DFT results

| compound | symmetry | system | lab value | method | remark | result |
|---|---|---|---|---|---|---|
| gas-phase dissociation Ti(CH2tBu)Cl3 → TiCl3 + CH2tBu | - | - | - | PBE0-D3(BJ)//ωB97X-D3(BJ) | not checked against measurements | energy required to break the bond at T = 0 K 2.08 eV |
| Co(3-1-20) surface | P6₃/mmc, #194 | unreconstructed, terrace ending in a close pair of planes, vicinal to (10-10), second lowest-energy edge termination in PBEsol, whose least coordinated atom is Co with 5 neighbours | Co (Fm-3m): mean surface energy 1.95 J/m² (solid at melting point) | PBEsol | not checked against measurements | γ_surf 3.24 J m-2 |
| gallium zinc oxide (amorphous, 2 Ga per 1 Zn) | - | Zn atom (bonded to 4 O; 2.78 Å from the defect) at interstitial H (charge -1; as a hydroxyl; nearest metals Ga at 2.3 Å, Zn at 2.5 Å, Ga at 2.7 Å, Zn at 2.8 Å and Ga at 2.9 Å) | - | LAK on r2SCAN geometries | such values missed their lab check; a learned potential made the glass; metals trap two of the electrons | ⁶⁷Zn quadrupole coupling constant (C_Q) 31.3 MHz |
| partially Br-substituted Ge(110):H (one H per top Ge atom, 6.6 H nm⁻² exchanged for Br) | - | 1.36 nm² cell | - | r2SCAN+rVV10 | - | back-bond scission count per cell 0 |
| hydroxylated β-Ga₂O₃(010) facet with 5.8 terminal OH and 5.8 bridging OH per square nanometre | - | reaction O-H* + SiH2Cl2 → O-SiH2Cl* + HCl (first ligand exchange), 1.37 nm² cell | - | rev-vdW-DF2//r2SCAN+rVV10 | not checked against measurements; other bonds change too | reaction energy after byproduct desorption, relative to the separated reactants -0.12 eV; ΔE (separated reactants → adsorbed products, before desorption) -0.44 eV; E_des of the gas-phase product 0.31 eV |
| W-site Na in amorphous W₃₉Si₂₃N₃₈ | - | mean over sites | - | r²SCAN | not checked against measurements; a learned potential made the glass; some hops differ from the host atom's; only 2 sites gave a value; sites were chosen for an easy hop of the host's atom | E_bind to an adjacent W vacancy (> 0 for attraction) -0.20 eV; vacancy-mechanism activation energy referenced to W self-diffusion, ΔEm − Eb with Eb positive for attraction -0.90 eV |
| Si₀.₅Ge₀.₅(100)-(2×1):H (one H bonded to each dimer atom) | - | band of the bend of SiH bonded to three Ge (2 modes per cell) at the reacting site before the step Si-H* + Hf(NEtMe)4 → Si-Hf(NEtMe)3* + HNEtMe, 1.2 nm² cell | - | r2SCAN+rVV10 | one random arrangement of the alloy | ν̃_harm of the band's lowest-wavenumber component 608 cm⁻¹; upper end of the band's harmonic frequency range 614 cm⁻¹ |
| (10-10) α-quartz SiO₂ bearing 7.6 vicinal OH groups per nm² | - | etch step (*O)3Si(OH) + HCl(g) → (*O)2SiCl(OH) + *OH (HCl breaking the Si-O back bond), 1.31 nm² cell | - | transition-state theory on HSE06-D3(BJ)//r2SCAN+rVV10 | r2SCAN+rVV10 missed its lab check on barriers | log10 reaction rate (s⁻¹ per free site, from gas, 1 Torr, 25 °C) -29.7; log10 reaction rate (s⁻¹ per free site, from gas, 1 Torr, 250 °C) -15.9; log10 reaction rate (s⁻¹ per free site, from gas, 1 Torr, 600 °C) -8.5; log₁₀[k(25 °C)/s⁻¹] for reaction from the adsorbed complex -26.1; log₁₀[k(250 °C)/s⁻¹] for reaction from the adsorbed complex -9.6; log₁₀[k(600 °C)/s⁻¹] for reaction from the adsorbed complex -0.8 |
| CuAu-type In₀.₅Ga₀.₅As | - | C–Te defect pair (CAs–TeAs), In and Ga in alternate (001) planes (the real alloy is mostly random), charge 0 | - | r²SCAN | such values missed their lab check, which had only other elements; one k-point can split like atoms by about 0.3 eV | initial-state In 3d BE shift vs. pristine bulk (one atom, 6.7 Å from defect center) -0.11 eV |
| Pt₂Si | I4/mmm, #139 | free-standing [110] NW (diameter 0.46 nm), 6 atoms per repeat, as Pt4Si2, 300 K, current along the wire | - | PBEsol + non-self-consistent spin-orbit coupling on rescaled r2SCAN geometries | not checked against measurements; partly reconstructed from the ideal cut | ballistic conductance Gb with EF shifted by -0.2 eV 1.19 G₀; ballistic conductance Gb with EF shifted by -0.1 eV 1.91 G₀; ballistic conductance Gb with EF shifted by +0.1 eV 2.19 G₀; ballistic conductance Gb with EF shifted by +0.2 eV 2.93 G₀ |
| Rh | Fm-3m, #225 | (111) cleavage with La replacing Rh atoms at the fracture plane, 4.0 La per nm² or 1 per 4 primitive cells of the plane, neutral cell, cut between atomic planes 2.19 Å apart | - | r2SCAN+rVV10 on r2SCAN geometries | not checked against measurements; r2SCAN probably overstates the clean faces' magnetism | rigid ΔW_sep per La atom (doped minus pure crystal) -1.69 eV; maximum traction under rigid separation (estimated at the r2SCAN peak-traction opening) 26.6 GPa; relative change in maximum cleavage stress with respect to the pristine crystal, estimated at the separation where the r²SCAN traction peaks -28.3 % |
| diamond cubic Si | Fd-3m | Au on Si's site next to interstitial Na, charge +1, spin 1/2, about Cs symmetry, nucleus: Si with 4 Si at 2.33 to 2.36 Å, 2.33 Å from the atom with the most spin, mean of 2 alike | - | PBEsol on HSE06 geometries | the ground state is unsure; the isotropic part lacks core polarization | Si-29 contact hyperfine constant -6.51 MHz; silicon-29 dipolar hyperfine coupling constant (A∥ − A_iso)/2 -3.65 MHz |
| InGaZnO₄ | P2/m, #10 | Sn–vacancy defect pair (SnIn–VZn), with its cations ordered, on the In site with 6 O neighbours at a mean 2.19 Å, net spin 1 μB at charge 0 and 0 μB at charge -1 | - | HSE06 | one charge is never the lowest (negative U); such energies were too low in their lab check | vertical PL energy, conduction band electron captured by the defect at q = 0 0.74 eV; E_abs for electron photoemission to the conduction band from q = -1 (vertical) 2.99 eV; optical ionization energy (vertical) for hole detrapping from charge 0 2.28 eV |
| polar orthorhombic (Pca21) Hf0.25Zr0.75O2 with Si on 3.12% of the cation sites | - | stress-free, one quasi-random Zr24Hf7SiO64 cell, single domain, axis 1 the long one and 3 along the polarization as counted from fluorite | - | r2SCAN+rVV10 | not checked against measurements | piezoelectric coefficient d33 -2.8 pm/V; piezoelectric coefficient d31 -4.3 pm/V; piezoelectric coefficient d32 -3.2 pm/V; piezoelectric coefficient d15 -5.1 pm/V; piezoelectric coefficient d24 20.3 pm/V; effective d33,f of a film clamped by its substrate, along c -4.62 pm/V |
| P-4m2 InAlP₂ with 6.8×10²⁰ Si atoms/cm³ occupying 6.25% of the In positions | - | ordered alloy, periodic array of neutral dopants, at the undoped r2SCAN lattice, no spin-orbit coupling | - | TASK on r2SCAN geometries | not checked against measurements; the band is ill-defined at some k-points | doped-to-undoped band velocity ratio at the Fermi surface, corrected for supercell band folding 0.94; Fermi-surface spectral weight of the unfolded band 84 %; relative Si weight in the band's Fermi-surface states 8.0 %; Fermi-surface band character from the original atom on the dopant site, before substitution 2.7 % |
| P-4m2 Si₃Ge with 7.5×10²⁰ Zn atoms/cm³ occupying 2.08% of the Si positions | - | ordered alloy, periodic array of neutral dopants, site beside 2 Si and 2 Ge, at the undoped r2SCAN lattice, site symmetry mm2, no spin-orbit coupling | - | TASK on r2SCAN geometries | not checked against measurements; another form is close in energy, and other methods may prefer it; the mass is rough, as the band is strongly mixed | doped-to-undoped band velocity ratio at the Fermi surface, corrected for supercell band folding 0.88 |